First-principles data

rock-salt yttrium monoselenide (Fm-3m, #225), uniaxial [001] strain of -1.6% | r2SCAN | crystal density 5.907 g/cc | avg. NN distance r_NN 2.834 Å | minimum distance from Y to its nearest neighbors 2.834 Å | longest center-to-vertex distance in the Y coordination polyhedron 2.886 Å | mean lateral strain ε_lat 0.192 %
intermetallic W5Mn3 (P4/mmm, #123) | r2SCAN | crystal density 15.42 g/cc | avg. NN distance r_NN 2.657 Å | lattice parameter a 3.109 Å | unit-cell edge length c 12.07 Å | mean first-shell distance at the W site 2.825 Å
zinc tin selenide (Zn3SnSe4) (I-42m, #121) | r2SCAN | crystal density 5.030 g/cc | avg. NN distance r_NN 2.520 Å | lattice parameter a 5.974 Å | unit-cell edge length c 11.67 Å | ⟨d⟩ from the Zn site to its 4 NNs 2.482 Å
intermetallic Ir7Sn (Fm-3m, #225) | r2SCAN | crystal density 20.45 g/cc | avg. NN distance r_NN 2.760 Å | lattice parameter a 7.806 Å | ⟨d⟩ from the Ir site to its 12 NNs 2.760 Å
gallium tin selenide (Ga4SnSe8) (R3m, #160) | r2SCAN | crystal density 5.532 g/cc | avg. NN distance r_NN 2.502 Å | lattice parameter a 7.560 Å | unit-cell edge length c 18.73 Å | mean first-shell distance at the Ga site 2.599 Å
NaCu2AsSe4 (P-42m, #111) | PBEsol | crystal density 4.840 g/cc | avg. NN distance r_NN 2.502 Å | lattice parameter a 5.179 Å | unit-cell edge length c 6.919 Å | ⟨d⟩ from the Na site to its 6 NNs 3.130 Å
SnGePb8 (Imm2) | r2SCAN | crystal density 7.822 g/cc | avg. NN distance r_NN 2.915 Å | lattice parameter a 4.782 Å | lattice parameter b 4.798 Å | unit-cell edge length c 34.22 Å | ⟨d⟩ from the Pb site to its 4 NNs 2.963 Å
Ta5Cr4Co (P4/mmm) | PBEsol | crystal density 13.66 g/cc | avg. NN distance r_NN 2.637 Å | lattice parameter a 3.063 Å | unit-cell edge length c 15.18 Å | ⟨d⟩ from the Cr site to its 8 NNs 2.646 Å
Pb3Hf2S7 (I4/mmm) | HSE06 | crystal density 6.757 g/cc | avg. NN distance r_NN 2.604 Å | lattice parameter a 4.926 Å | unit-cell edge length c 24.37 Å | mean first-shell distance at the Pb site 3.356 Å
intermetallic HfIrAu (Cmcm, #63) | r2SCAN | crystal density 17.79 g/cc | avg. NN distance r_NN 2.723 Å | lattice parameter a 4.437 Å | unit-cell edge length c 5.371 Å | ⟨d⟩ from the Au site to its 12 NNs 2.928 Å
lanthanum scandium phosphide (LaScP2) (R-3m, #166) | r2SCAN | crystal density 4.409 g/cc | avg. NN distance r_NN 2.800 Å | lattice parameter a 4.038 Å | unit-cell edge length c 19.67 Å | ⟨d⟩ from the Sc site to its 6 NNs 2.746 Å
intermetallic Ni4Rh5Cu (P4/mmm, #123) | r2SCAN | crystal density 10.99 g/cc | avg. NN distance r_NN 2.556 Å | lattice parameter a 2.640 Å | unit-cell edge length c 17.62 Å | ⟨d⟩ from the Rh site to its 12 NNs 2.591 Å
SbPS2Se2 (P1, #1) | PBEsol | crystal density 4.074 g/cc | avg. NN distance r_NN 2.187 Å | lattice parameter a 5.706 Å | lattice parameter b 5.832 Å | unit-cell edge length c 5.887 Å | ⟨d⟩ from the Sb site to its 4 NNs 2.694 Å
Sc8B2N2Se3S (C2/m, #12) | r2SCAN | crystal density 4.308 g/cc | avg. NN distance r_NN 2.451 Å | lattice parameter a 12.25 Å | lattice parameter b 7.010 Å | unit-cell edge length c 7.339 Å | conventional-cell β 123.9 deg
intermetallic CoPd4Ni2Au (P4mm, #99) | PBEsol | crystal density 12.35 g/cc | avg. NN distance r_NN 2.594 Å | lattice parameter a 2.708 Å | unit-cell edge length c 14.65 Å | ⟨d⟩ from the Au site to its 12 NNs 2.807 Å
TiNb2Mo9 (Immm) | r2SCAN | crystal density 9.514 g/cc | avg. NN distance r_NN 2.722 Å | lattice parameter a 4.477 Å | lattice parameter b 8.992 Å | unit-cell edge length c 9.515 Å | ⟨d⟩ from the Nb site to its 14 NNs 2.934 Å
copper gallium sulfide (Cu3GaS6) (Cmmm, #65) | PBEsol | crystal density 4.353 g/cc
intermetallic LiCa5Ag5Sn (Imm2, #44) | r2SCAN | crystal density 4.967 g/cc | avg. NN distance r_NN 3.003 Å | lattice parameter a 5.114 Å | lattice parameter b 15.54 Å | unit-cell edge length c 7.282 Å | mean first-shell distance at the Ag site 3.234 Å
intermetallic Cr3Nb7 (C2/m, #12) | r2SCAN | crystal density 8.344 g/cc | avg. NN distance r_NN 2.637 Å | lattice parameter a 13.00 Å | lattice parameter b 4.579 Å | unit-cell edge length c 5.428 Å | conventional-cell β 96.61 deg
vanadium(IV) carbide (VC) (Cmcm, #63) | PBEsol | crystal density 6.389 g/cc | avg. NN distance r_NN 1.984 Å | lattice parameter a 2.973 Å | lattice parameter b 7.549 Å | unit-cell edge length c 2.917 Å | ⟨d⟩ from the C site to its 2 NNs 1.825 Å [expt.: VC (Fm-3m): density = 5.8 g/cm³]
Mo2STe3 (P-6m2, #187), P3m1-ordered, unlike-pair fraction 12% | rev-vdW-DF2 | crystal density 7.182 g/cc | avg. NN distance r_NN 2.655 Å | lattice parameter a 3.440 Å | unit-cell edge length c 27.38 Å
intermetallic Mn3Ag4In (I4/mmm, #139) | PBEsol (remark: not the ground state) | crystal density 9.022 g/cc | avg. NN distance r_NN 2.782 Å | lattice parameter a 4.099 Å | unit-cell edge length c 15.58 Å | ⟨d⟩ from the Ag site to its 12 NNs 2.851 Å
chromium aluminium carbide MAX phase | r2SCAN | crystal density 5.450 g/cc | avg. NN distance r_NN 2.124 Å | lattice parameter a 2.822 Å | unit-cell edge length c 12.63 Å | ⟨d⟩ from the Cr site to its 3 NNs 1.949 Å [expt.: density = 5.24 g/cm³ (211 MAX phase), a = 2.86, c = 12.82 Å (H phase)]
GeS2 (Ibam) | PBEsol | crystal density 2.757 g/cc | avg. NN distance r_NN 2.234 Å | lattice parameter a 6.688 Å | lattice parameter b 8.386 Å | unit-cell edge length c 5.875 Å | ⟨d⟩ from the S site to its 3 NNs 2.611 Å [expt.: GeS2 (phase not stated): density = 3.01 g/cm³]
copper chromium disulfide (CuCrS2) (P63/mmc, #194) | PBEsol | crystal density 4.227 g/cc | avg. NN distance r_NN 2.183 Å | lattice parameter a 3.472 Å | unit-cell edge length c 13.52 Å | ⟨d⟩ from the Cr site to its 6 NNs 2.366 Å
intermetallic FePd2Al3 (P4/mmm, #123) | PBEsol | crystal density 7.348 g/cc | avg. NN distance r_NN 2.549 Å | lattice parameter a 2.893 Å | unit-cell edge length c 9.440 Å | ⟨d⟩ from the Pd site to its 14 NNs 2.797 Å
magnesium indium tin arsenide (MgIn2SnAs4) (P1, #1) | HSE06 | crystal density 4.988 g/cc | avg. NN distance r_NN 2.608 Å | lattice parameter a 7.422 Å | lattice parameter b 7.425 Å | unit-cell edge length c 8.603 Å
gallium aluminum arsenide (Ga2AlAs3) (C222, #21) | r2SCAN | crystal density 4.745 g/cc | avg. NN distance r_NN 2.455 Å | lattice parameter a 5.674 Å | lattice parameter b 17.02 Å | unit-cell edge length c 5.670 Å | ⟨d⟩ from the As site to its 4 NNs 2.456 Å
V2WRu3Si3 (Amm2) | r2SCAN | crystal density 9.102 g/cc | avg. NN distance r_NN 2.439 Å | lattice parameter a 3.663 Å | lattice parameter b 10.72 Å | unit-cell edge length c 6.254 Å | ⟨d⟩ from the V site to its 11 NNs 2.746 Å
SbAl7P2As6 (Pm, #6) | HSE06 | crystal density 3.705 g/cc | avg. NN distance r_NN 2.424 Å | lattice parameter a 6.806 Å | lattice parameter b 4.023 Å | unit-cell edge length c 13.54 Å | conventional-cell β 96.28 deg
YHgSTe (R-3m) | r2SCAN+rVV10 | crystal density 6.688 g/cc | avg. NN distance r_NN 2.901 Å | lattice parameter a 4.422 Å | unit-cell edge length c 39.52 Å | ⟨d⟩ from the Hg site to its 4 NNs 3.145 Å
intermetallic IrAu5 (C2/m, #12) | r2SCAN | crystal density 19.22 g/cc | conventional-cell β 103.7 deg | ⟨d⟩ from the Ir site to its 12 NNs 2.856 Å